DFT results

We ran r2SCAN+rVV10 on C7H3N4I [P21] and found that its E$_f$ is 0.26 eV per atom.
We ran r²SCAN on La4Rh3Pt [Pmm2] and found that its E$_f$ is -0.90 eV per atom.
When ZrPtGa [P-62m] is calculated with r²SCAN, the E$_f$ is -1.07 eV per atom.
We ran r²SCAN on BaTl$_4$ [C2/m] and found that its E$_f$ is -0.32 eV per atom.
When Y$_6$RhSe$_3$S$_2$ [C2/m] is calculated with r²SCAN, the E$_f$ is -1.92 eV per atom.
We ran r²SCAN on HfTiBi [Pnma] and found that its E$_f$ is -0.20 eV per atom.
When La$_3$SI$_7$ [P3m1] is calculated with r2SCAN+rVV10, the E$_f$ is -1.79 eV per atom.
We ran r²SCAN on Sc$_3$TiCu$_2$ [P4mm] and found that its E$_f$ is -0.09 eV per atom.
When Hf$_4$Ru$_3$Rh [Pmmm] is calculated with r²SCAN, the E$_f$ is -0.86 eV per atom.
When Co$_2$OF$_3$ [Imma] is calculated with r2SCAN+U, the E$_f$ is -1.97 eV per atom.
When Ba$_4$GeP$_4$ [P$\bar{4}$3n] is calculated with r2SCAN+rVV10, the E$_f$ is -1.15 eV per atom.
We ran r2SCAN+rVV10 on U$_2$HfS$_6$ [C2/m] and found that its E$_f$ is -1.70 eV per atom.
We ran r²SCAN on Mg$_6$Sb$_2$N [Fm$\bar{3}$m] and found that its E$_f$ is -0.45 eV per atom.
We ran r²SCAN on Ba$_3$Ga$_5$ [Cmcm] and found that its E$_f$ is -0.52 eV per atom.
When Ca3Mn2AmO8 [P4mm] is calculated with r2SCAN+U, the E$_f$ is -2.81 eV per atom.
When C$_{15}$H$_{15}$FN$_2$OS [Cc] is calculated with r2SCAN+rVV10, the E$_f$ is -0.17 eV per atom.